| Crystal | Symmetry | Case | Theory | Remark | Result | measured |
|---|---|---|---|---|---|---|
| gas-phase reaction MoCl4(PMe3)2 + NH3 → MoCl3(NH2)(PMe3)2 + HCl | - | - | r2SCAN-D4//PBE0-D3(BJ) | not checked against measurements | 298 K reaction enthalpy 51.3 kJ/mol | - |
| O3 adsorbed on bare CoSi2(111), ending in a Si-Co-Si trilayer | - | coverage 0.91 per nm², intact | r2SCAN+rVV10 | at best metastable, as a reacted form is lower in r2SCAN+rVV10 | surface deformation energy 0.37 eV; ΔE<sub>def</sub> of the adsorbate 2.32 eV; adsorbate-slab interaction energy, excluding deformation energies -6.52 eV; nonlocal correlation contribution to the adsorption energy (dispersion) -0.23 eV; ZPE change on adsorption 0.03 eV; top harmonic vibrational wavenumber of the adsorbate 742 cm^-1 | - |
| Si | - | Ti<sub>i</sub> center | r2SCAN with HSE06 band edges | a lower state may be missing; less sure for a partly filled d or f shell | (+/0) charge transition level above the VBM 0.91 eV; (+/0) charge transition level below the CBM 0.23 eV | Si (Fd-3m): defect level above the valence band 0.89 eV (for Ti, donor (0/+), interstitial), defect level below the conduction band 0.28 eV (for Ti, donor (0/+), interstitial) |
| volume diffusion of carbon in rhodium | - | - | DFT-r2SCAN | this method missed its lab check | migration barrier of the interstitial C 1.61 eV | - |
| a-TiO<sub>2</sub> with a surface OH coverage of 4.1 per nm² | - | reaction O-H* + HfCl4 → O-HfCl3* + HCl at a full inhibitor layer of acetic acid (bound by AcOH + OH* → C2H3O2* + H2O; 4.1 per nm²), less one molecule per cell,, cell footprint 1.46 nm², gas pressure set to 10 Pa | transition-state theory on HSE06-D3(BJ)//r2SCAN+rVV10 | not checked against measurements; one patch of a glass that a learned potential made; with estimated vibrations | Arrhenius parameter E<sub>a</sub> for the rate constant from the adsorbed state at 250 °C 0.56 eV; base-10 logarithm of the unimolecular rate constant from the adsorbed state in s⁻¹ at 250 °C 7.7; log k<sub>b</sub> (base 10, backward reaction, s⁻¹) at 250 °C 11.8; −k<sub>B</sub> d ln k<sub>des</sub>/d(1/T) of the gaseous product at 250 °C 0.31 eV; lg(k<sub>des</sub>/s⁻¹) for gaseous product desorption, T = 250 °C 12.8; log10 of the reactive sticking probability at 250 °C 0.0 | - |
| F⁻-induced Si–N bond scission in the SiCN model cluster Si(CH<sub>3</sub>)<sub>2</sub>(NH<sub>2</sub>)-NHSiH<sub>3</sub> in water | - | 3 additional explicit H₂O, etchant at 1 mol L⁻¹, associative reaction path | r2SCAN-D4/SMD//B3LYP-D4 | this method missed its lab check; the change with temperature is unreliable; ωB97M-V's Si-N barriers are far below those from measured etch rates | log10(k<sub>Eyring</sub>/s⁻¹) per bond at 80 °C with 1 mol/L etchant -1.5 | - |
| a free-standing (011) film of 8 cation layers cut from polar orthorhombic (Pca21) ZrO2 | - | polar axis c, with 3 × (O added as a peroxide) on each face per 38 Å² cell | r2SCAN+rVV10 | not checked against measurements | mean bond length of peroxide O bound to 3 cations (at the polarization's positive face) 2.26 Å; mean Bader charge of peroxide O bound to 3 cations (at the polarization's positive face) -0.78 e | - |
| gaseous BHBr2 | - | 10 Pa in N<sub>2</sub> carrier gas at 100 Pa | unimolecular rate theory on ωB97M(2)//PBE0-D3(BJ) | the same calculation in ωB97M-V missed its lab check on main-group rates | common logarithm of the total one-step unimolecular decomposition rate constant, in s⁻¹, at 100 °C -36.0; common logarithm of the total one-step unimolecular decomposition rate constant, in s⁻¹, at 200 °C -25.9; common logarithm of the total one-step unimolecular decomposition rate constant, in s⁻¹, at 300 °C -19.4; common logarithm of the total one-step unimolecular decomposition rate constant, in s⁻¹, at 400 °C -14.9 | - |
| Ge | - | (H<sub>i</sub> + Si<sub>Ge</sub>) complex, at the experimental lattice parameters, charge state -1, C_3v symmetry | DFT-PBEsol | the cell may be too small | bond length r(H–Si) at the defect centre (64-site cell, one-point Brillouin-zone sampling) 1.591 Å | - |
| a-Ta<sub>2</sub>O<sub>5</sub> with a surface OH coverage of 4.7 per nm² | - | HfCl4 adsorbed on a full inhibitor layer of ethanol (bound by EtOH + OH* → C2H5O* + H2O; 4.7 per nm²), less one molecule per cell,, slab cell with a surface area of 1.27 nm² | rev-vdW-DF2//r2SCAN+rVV10 | not checked against measurements; one patch of a glass that a learned potential made; the slab has a lower form | molecular adsorption energy (negative if bound) -1.02 eV | - |
| Pca21-phase ZrO<sub>2</sub> with Si on 6.25% of cation sites, the Si dopants taking adjacent cation planes normal to the polar phase's c axis in succession | - | polarization flipped uniformly in a stress-free Zr<sub>30</sub>Si<sub>2</sub>O<sub>64</sub> cell, Pbcm route with oxygen moving to the other side of the cation planes | DFT-PBEsol | the same calculation in r2SCAN+rVV10 missed its lab check; real films switch at far lower fields | homogeneous-switching coercive field from the path's steepest slope, forward 17.3 MV/cm; theoretical intrinsic coercivity from the steepest slope of the polarization-reversal path, backward 17.2 MV/cm | - |
| Mo(CO)6 adsorbed on W(110)-(2×1)-O with 0.5 ML O in threefold hollows | - | 0.88 intact molecules per nm² | r2SCAN+rVV10 | not checked against measurements; at best metastable, as a reacted form is lower in r2SCAN+rVV10; a bond of the surface opens | electronic adsorption energy ΔE<sub>ads</sub>, exothermic negative -1.42 eV | - |
| free-standing θ-Al<sub>2</sub>O<sub>3</sub>(001) slab (C2/m) with 6 cation layers | - | indexing cell 11.8 × 2.9 × 5.6 Å, biaxial strain: +2%, adsorbates: none | LDA on r2SCAN+rVV10 geometries | not checked against measurements | surface formation energy (mean of both faces, relative to the equally strained crystal) 2.06 J/m^2; energy relative to the bulk α (corundum, R-3c) phase without strain 540.1 meV per cation; energy of the equally strained crystal that it was cut from relative to the bulk α (corundum, R-3c) phase without strain 158.3 meV per cation; absolute value of the vacuum-level discontinuity across the film 0.00 eV | - |
| amorphous In-Ga-Zn oxide (In:Ga:Zn = 3:1:1) | - | Zn atom (bonded to 5 O; 3.16 Å from the defect) at interstitial H (charge +1; as a hydroxyl; nearest metals Ga at 2.6 Å, In at 2.6 Å, In at 2.6 Å, In at 3.0 Å and Zn at 3.2 Å) | DFT-r2SCAN | not checked against measurements; a learned potential made the glass; without the cell's charged background, about 0.2 eV higher per unit of positive charge; with the core hole its sign may differ | Zn 1s binding energy shift in the initial-state approximation, relative to the Zn mean in the pristine film 0.27 eV; Zn 1s binding energy shift in the initial-state approximation, relative to the same atom without the defect 0.06 eV | - |
| electron ionization of gaseous Ni(CO)<sub>2</sub>(PH<sub>3</sub>) with neutral loss of Ni(CO)(PH<sub>3</sub>) to leave CO⁺ and 2 free electrons | - | - | ωB97M-V//ωB97X-D3(BJ) | not checked against measurements | thermodynamic threshold (T = 0 K) 15.57 eV | - |
| a-In–Ga–Zn–O with cation ratio In:Ga:Zn = 1:1:4 | - | Zn atom (bonded to 4 O; 2.51 Å from the defect) at interstitial H (charge +1; as a hydroxyl; nearest metals Ga at 2.5 Å, Zn at 2.5 Å, Zn at 2.6 Å, Zn at 2.7 Å and In at 2.8 Å) | DFT-r2SCAN | not checked against measurements; a learned potential made the glass; without the cell's charged background, about 0.2 eV higher per unit of positive charge; with the core hole its sign may differ | Zn 1s binding energy shift in the initial-state approximation, relative to the Zn mean in the pristine film 0.14 eV; Zn 1s binding energy shift in the initial-state approximation, relative to the same atom without the defect 0.12 eV | - |
| surface reaction CH<sub>3</sub>C(O)O(ads) + O(ads) → CH<sub>2</sub>C(O)O(ads) + OH(ads) on Mo(111) | - | - | optB88-vdW//rev-vdW-DF2 | not checked against measurements | ΔE<sub>r</sub> (each adsorbed species calculated separately) 0.30 eV | - |
| the reaction Co(EtCp)2(g) + AlI3(g) + 5 H2(g) → CoAl(s) + 7 C2H4(g) + 3/2 I2(g) | - | - | optB88-vdW//rev-vdW-DF2 | this method missed its lab check, putting depositions too far uphill | electronic energy of reaction 3.38 eV; ΔG at 200 °C with each gas at 1 bar 2.07 eV; ΔG at 300 °C with each gas at 1 bar 1.69 eV; ΔG at 400 °C with each gas at 1 bar 1.34 eV | - |
| the gas-phase dissociative electron attachment e⁻ + GaCl2(OSiH3) → GaCl2 + SiH3O⁻ | - | - | r2SCAN-D4//ωB97X-D3(BJ) | not checked against measurements | thermodynamic threshold (T = 0 K) 1.08 eV | - |
| Nb(110) + 0.8 F nm⁻² (terrace) | - | etch step *NbF3 + *F → NbF4(g) (the Nb is an adatom, and takes F from the terrace), A = 1.23 nm² per surface cell | rev-vdW-DF2//r2SCAN+rVV10 | not checked against measurements | ΔE to the adsorbed final state, prior to desorption 0.51 eV; ΔE<sub>reaction</sub> (product adsorbed, most stable form found) -0.11 eV | - |
| clean (0001) surface of ruthenium | - | tetrakis(dimethylamido)hafnium adsorbed on a full inhibitor layer of diethyl sulfide (bound by Et2S → C2H5S* + C2H5*; 2.5 per nm²), less one molecule per cell,, slab cell with a surface area of 1.57 nm² | r2SCAN+rVV10 | - | minimum interatomic distance between H of the adsorbed molecule and Ru of the substrate surface 2.09 Å; Hf height of the precursor above the pristine layer's top heavy atom 1.3 Å; net Bader charge on the adsorbed molecule -0.01 e | - |
| EtOH adsorbed on fluorinated monoclinic HfO2(-111), with 18.3 F per nm² | - | molecularly adsorbed at 0.76 per nm² | r2SCAN+rVV10 | the surface is metastable, as it has a lower form; a bond of the surface opens | minimum O-Hf distance between adsorbate O and surface Hf 2.23 Å; shortest O-H···F hydrogen bond length, from adsorbate H to acceptor F 1.62 Å; largest change in carbon-oxygen bond length on adsorption 0.044 Å; largest change in oxygen-hydrogen bond length on adsorption 0.021 Å; largest change in carbon-hydrogen bond length on adsorption -0.013 Å | - |
| amorphous InGaZnO4 | - | Zn atom (bonded to 4 O; 2.61 Å from the defect) at interstitial H (charge -1; as a hydroxyl; nearest metals Zn at 2.4 Å, Zn at 2.6 Å, In at 2.8 Å, In at 2.8 Å and In at 2.9 Å) | HSE06 on r2SCAN geometries | such values missed their lab check; a learned potential made the glass; it may ionize in a larger cell; metals trap two of the electrons, and in HSE06 such forms are almost never as stable as charge +1 | nuclear quadrupole coupling constant C_Q of ⁶⁷Zn 21.1 MHz | - |
| La<sub>5</sub>Ru<sub>2</sub> | C2/c | relaxed using the r2SCAN functional, b the shortest axis and a the longest | LAK + Boltzmann transport with a constant mean free path | the same calculation in r2SCAN missed its lab check | 295 K Hall concentration (unsigned, from the mean Hall coefficient) 6.34 ×10²² cm⁻³; Hall mobility per nanometre of carrier mean free path (T = 295 K) 0.329 cm2/V·s | - |